Formula & Symmetry & Case & Functional & Remark & Result \\
\hline
GaSe & I4/mmm & - & LDA & - & density of states within about 0.2 eV of the Fermi energy 0.222 states/eV per atom; average electron speed at the Fermi level 4.003 10⁵ m/s \\
Ag2SnSSe2 & Cmc21 & - & PET-MAD-S 1.6 (machine-learned potential) & - & minimum optical phonon frequency ω_min at the Γ point (imaginary modes negative) 22.49 1/cm \\
Ba2AuN & Cmcm & ε_biax = -1% in the (001) plane & r²SCAN & - & a-axis length 3.835 Å; unit-cell edge length b 19.79 Å; c-axis lattice parameter 5.720 Å; density 7.429 g/cm³; mean distance to the closest neighbouring atom 2.844 Å; shortest N–neighbor distance in the first coordination shell 2.683 Å \\
Ag2CuSbS4 & I-42m & - & PBEsol & - & density of states within about 0.2 eV of the Fermi energy 0.153 states/eV per atom \\
FeIr3 & Pm-3m & under uniaxial strain of +1.6% in the [001] direction & PBEsol & - & magnetic moment 0.00 Bohr magnetons per atom \\
MoMnCo6 & P-6m2 & - & MACE-MPA-0 (machine-learned potential) & - & E_form 0.02 eV atom⁻¹ \\
NaLi2IrH6 & P-3m1 & - & PBEsol & - & V/N 11.4 Å^3/atom \\
TaW4 & I4/m & - & MS-B86bl & - & density of states within about 0.2 eV of the Fermi energy 0.363 states/eV per atom \\
Cs3RbNa2BiAs & P3m1 & - & r²SCAN & - & V/N 43.2 Å^3/atom \\
KAuSe2 & P4/mbm & - & r²SCAN & - & isotropic shear modulus μ (Hill approximation) 12.06 GPa; isotropic Young's modulus in the Voigt–Reuss–Hill (VRH) scheme 31.13 GPa; C11 32.28 GPa; C12 14.81 GPa; C13 12.93 GPa \\
AgAuZnSiSe4 & I-4 & - & GW (G0W0@HSE06) & - & calculated band gap Eg 1.20 eV \\
MnPt7 & R-3m & - & PBEsol & - & magnetic moment 0.00 Bohr magnetons per atom \\
C8H4Sb2 & P21/c & - & rVV10 & - & E_form 0.39 eV atom⁻¹ \\
MgCdCu4P4 & C2/m & - & MACE-MPA-0 (machine-learned potential) & - & K0 82 GPa \\
TaWN2 & P-3m1 & - & WC & - & calculated band gap Eg 0.00 eV \\
BiNiO3 & R-3c & - & SevenNet-0 (machine-learned potential) & without LO-TO splitting & maximum zone-center phonon frequency (no LO-TO splitting) 428 1/cm \\
Fe2Co3Ge & P-3m1 & - & r²SCAN & - & density of states within about 0.4 eV of the Fermi energy 0.335 states/eV per atom; spin polarization P close to the Fermi level -12.25 %; largest atomic spin magnetic moment 3.113 μB \\
BaSrGe4 & P2/m & - & SevenNet-0 (machine-learned potential) & without LO-TO splitting & maximum zone-center phonon frequency (no LO-TO splitting) 171 1/cm \\
WMo2CrC4 & Amm2 & - & SCAN & - & density of states within about 0.4 eV of the Fermi energy 0.246 states/eV per atom \\
RbIBr6 & R-3m & - & LAK & doubtful: it relaxed to a cell whose proportions differ from the given one's by over 8% & strong optical absorption onset E_onset at 10 μm⁻¹ 1.379 eV; optical reflectance for 589 nm light 45.63 %; index of refraction n for 589 nm light 2.367; extinction coefficient at 589 nm 2.465; index of refraction n for 193 nm light 1.816; extinction coefficient at 193 nm 0.423 \\
TlGa3Al3Sb7 & R3m & - & r²SCAN & - & V/N 30.3 Å^3/atom \\
MgZnSiO4 & Cm & - & MACE-MPA-0+D3(BJ) (machine-learned potential) & - & V/N 10.3 Å^3/atom \\
Mg5FeNi2O8 & P4/mmm & - & MACE-MPA-0 (machine-learned potential) & not the ground state & C44 97.09 GPa; Poisson's ratio (Voigt–Reuss–Hill average) 0.245; polycrystalline longitudinal elastic wave velocity vl 7.461 km/s; transverse wave speed cT in a polycrystalline solid 4.336 km/s; θD from the mean sound velocity 668.5 K \\
Li5IrO4 & C2/m & - & MACE-MPA-0 (machine-learned potential) & - & minimum optical phonon frequency ω_min at the Γ point (imaginary modes negative) 115.2 1/cm \\